Zn2Ge2AsP3 (C2) / strained cells' levels (r²SCAN, without spin-orbit coupling) / electron deformation potential 3.7 eV
CsLiZnS2 (I-4m2) / strained cells' levels (r²SCAN, without spin-orbit coupling) / electron deformation potential 3.8 eV